First-principles data

r²SCAN gives tetragonal NiIrCu (#129) a mean atomic volume of 12 Å³ per atom.